Computed values

r2SCAN predicts that Pd substituting for Ir in Y4RuIr [C2/c] (1 in 4) has a substitution energy of 0.40 eV.